Computed values

Calculations on a (11$\bar{2}$0) thin film of NbInS$_{2}$ (with a thickness of about 8 Å) with HSE yield a calculated band gap of 0.00 eV.